DFT results

Compound  Space group  Theory  Result
cubic BeNbOsGa  F-43m, #216  DFT-PBEsol  polycrystalline shear modulus in the Voigt-Reuss-Hill approximation 36.54 GPa; Young's modulus E in the Hill approximation 103.7 GPa; second-order elastic constant C11 221.5 GPa; second-order elastic constant C12 211.8 GPa; second-order elastic constant C44 99.60 GPa
LuIrF6  R-3  PET-OMat-S (machine-learned potential)  polycrystalline shear modulus in the Voigt-Reuss-Hill approximation 17.13 GPa; Young's modulus E in the Hill approximation 39.65 GPa; second-order elastic constant C11 42.83 GPa; second-order elastic constant C12 -7.42 GPa; second-order elastic constant C13 17.85 GPa; second-order elastic constant C33 45.27 GPa